Calculated properties

three-coordinated O vacancy next to the Sr dopant in the HfO<sub>2</sub> layer of a HfO<sub>2</sub> (4 nm)/SiO<sub>2</sub> (3.5 nm) stack by r2SCAN (Freysoldt) => binding energy (BE) 1.87 eV, MW 3.02 V, log₁₀(retention time/s) 6.97, log10 erase time (s) -2.60